[HSE06 on r²SCAN geometries] amorphous Ga2O3, Ga atom (bonded to 4 O and 1 H; to 4 O without the defect; 2.01 Å from the defect) at an O vacancy holding one H (charge -1; as H on metal; the missing O was bonded to 3 Ga; nearest metals Ga at 1.5 Å, Ga at 1.7 Å, Ga at 2.0 Å, Ga at 3.1 Å and Ga at 3.3 Å) (remark: such values missed their lab check; a learned potential made the glass; metals trap two of the electrons): C_Q(⁷¹Ga) = 27.3 MHz
[DFT (r2SCAN)] amorphous Ga-Zn oxide (Ga:Zn = 1:1), Ga atom (bonded to 4 O; 3.50 Å from the defect) at an O vacancy (charge +2; the missing O was bonded to 2 Ga and 1 Zn; nearest metals Zn at 2.0 Å, Ga at 2.2 Å, Ga at 2.9 Å, Zn at 3.3 Å and Ga at 3.5 Å) (remark: such values missed their lab check; a learned potential made the glass): C_Q(⁷¹Ga) = 18.3 MHz, quadrupolar asymmetry = 0.75
[DFT (r2SCAN)] amorphous Ga-Zn-O with Ga:Zn = 1:2, Ga atom (bonded to 4 O; 3.99 Å from the defect) at an O vacancy holding two H (charge +2; as one H on metal and a hydroxyl; the missing O was bonded to 2 Ga and 1 Zn; nearest metals Ga at 1.9 Å, Ga at 1.9 Å, Ga at 2.9 Å, Zn at 3.0 Å and Zn at 3.3 Å) (remark: such values missed their lab check; a learned potential made the glass): C_Q(⁷¹Ga) = -16.2 MHz, quadrupolar asymmetry = 0.86
[HSE06 on r²SCAN geometries] amorphous oxide with a metal composition of In:Ga:Zn = 1:4:1, Ga atom (bonded to 5 O at 1.87 to 2.00 Å), undefected host, quenched structure no. 6 (remark: such values missed their lab check; a learned potential made the glass): C_Q(⁷¹Ga) = 9.1 MHz
[LAK on r²SCAN geometries] amorphous In-Ga-O with In:Ga = 1:1, Ga atom (bonded to 5 O; 3.61 Å from the defect) at an O vacancy holding one H (charge -1; as H on metal; the missing O was bonded to 2 In and 2 Ga; nearest metals Ga at 1.9 Å, In at 2.1 Å, In at 2.2 Å, Ga at 2.3 Å and Ga at 3.6 Å) (remark: such values missed their lab check; a learned potential made the glass; metals trap two of the electrons, and in HSE06 such forms are almost never as stable as charge +1): C_Q(⁷¹Ga) = 18.3 MHz
[HSE06 on r²SCAN geometries] amorphous oxide with a metal composition of In:Ga:Zn = 2:3:1, Ga atom (bonded to 4 O at 1.83 to 1.86 Å) (the highest in coupling of 3 such), undefected host, quenched structure no. 7 (remark: such values missed their lab check; a learned potential made the glass; the sign means little, as η is near 1): C_Q(⁷¹Ga) = 15.8 MHz
[LAK on r²SCAN geometries] amorphous In-Ga-Zn oxide (In:Ga:Zn = 2:1:2), Ga atom (bonded to 4 O; 3.60 Å from the defect) at interstitial H (charge +1; as a hydroxyl; nearest metals In at 2.6 Å, Zn at 2.7 Å, In at 2.7 Å, Ga at 2.7 Å and In at 3.0 Å) (remark: such values missed their lab check; a learned potential made the glass): C_Q(⁷¹Ga) = 25.9 MHz
[DFT (r2SCAN)] amorphous Ga-Zn oxide (Ga:Zn = 2:1), Ga atom (bonded to 4 O at 1.80 to 1.92 Å), defect-free, quenched sample 6 (remark: such values missed their lab check; a learned potential made the glass): C_Q(⁷¹Ga) = -23.3 MHz, quadrupolar asymmetry = 0.24
[DFT (r2SCAN)] amorphous In-Ga-Zn oxide (In:Ga:Zn = 2:1:1), Ga atom (bonded to 5 O; 2.54 Å from the defect) at interstitial H (charge -1; as a hydroxyl; nearest metals In at 2.4 Å, Ga at 2.5 Å, In at 2.8 Å, In at 2.8 Å and In at 3.2 Å) (remark: such values missed their lab check; a learned potential made the glass; it may ionize in a larger cell; metals trap two of the electrons, and in HSE06 such forms are almost never as stable as charge +1; includes a lasting rearrangement of the glass): C_Q(⁷¹Ga) = -22.0 MHz, quadrupolar asymmetry = 0.44
[LAK on r²SCAN geometries] amorphous In-Ga-O with In:Ga = 1:2, Ga atom (bonded to 4 O; 3.14 Å from the defect) at an O vacancy with one H 4.3 Å away (charge +1; as H on metal; the missing O was bonded to 1 In and 2 Ga; the metals nearest to the vacant site are Ga at 1.9 Å, In at 2.0 Å, Ga at 2.3 Å, In at 2.9 Å and Ga at 3.5 Å) (remark: such values missed their lab check; a learned potential made the glass; the sign means little, as η is near 1): C_Q(⁷¹Ga) = -13.1 MHz
[HSE06 on r²SCAN geometries] amorphous Ga-Zn oxide (Ga:Zn = 5:1), Ga atom (bonded to 5 O; 3.17 Å from the defect) at interstitial H (charge -1; as a hydroxyl; nearest metals Ga at 2.3 Å, Ga at 2.6 Å, Ga at 2.7 Å, Zn at 3.0 Å and Ga at 3.2 Å) (remark: such values missed their lab check; a learned potential made the glass; metals trap two of the electrons; includes a lasting rearrangement of the glass): C_Q(⁷¹Ga) = 23.8 MHz
[HSE06 on r²SCAN geometries] amorphous In-Ga-O with In:Ga = 1:5, Ga atom (bonded to 4 O; 3.55 Å from the defect) at an O vacancy (charge +2; the missing O was bonded to 3 Ga; nearest metals Ga at 2.1 Å, Ga at 2.4 Å, Ga at 3.0 Å, Ga at 3.1 Å and Ga at 3.6 Å) (remark: such values missed their lab check; a learned potential made the glass; includes a lasting rearrangement of the glass): C_Q(⁷¹Ga) = 29.2 MHz